Simulation summary

Q: What does PET-OMat-S (machine-learned potential) give for indium gallium aluminum phosphide (InGa$_2$Al$_2$P$_5$) (space group I$\bar{4}$m2) (-1.5% isotropic strain within the (001) plane)?
A: The E$_{strained}$ − E$_{unstrained}$ is 3.737 meV per atom and the direction-averaged in-plane stress σ$_{ip}$ (positive for tension) is -1.854 GPa.

Task: estimate the DFT-r2SCAN result for intermetallic Co$_4$Cu$_3$Ni (space group Immm).
Answer: DOS within ~0.2 eV of E$_F$ 0.690 states/eV per atom, spin polarization near the Fermi level -60.86 % and maximum local spin moment 1.968 Bohr magnetons